{"compound": "Ca3Ge0.381Sn0.619O", "space_group": "Pm-3m, no. 221", "system": "randomly mixed alloy", "method": "HSE06", "calculated band gap bowing parameter [eV]": 0.01}